* Rb2NiBrCl2I (space group Amm2): HSE06 volume 36.8 Å³/atom
* KZnSbBr2Cl4 (space group C2): PBEsol volume 30.3 Å³/atom
* Ga2SiSe (space group Cm): r2SCAN volume 23.2 Å³/atom
* Mo2Ru3 (space group P3m1): r2SCAN volume 14.4 Å³/atom
* CuNCO (space group P21/m), ε_biax = -0.75% in the (001) plane: HSE06+D3 volume 14.4 Å³/atom
* AuCu2Sn3 (space group P63/mmc): r2SCAN volume 20.0 Å³/atom
* Hf3ZrSe3Te5 (space group P3m1), pressure: 4 GPa: HSE06+D3(BJ) volume 24.2 Å³/atom
* WCo2 (space group C2/m): PBEsol volume 11.8 Å³/atom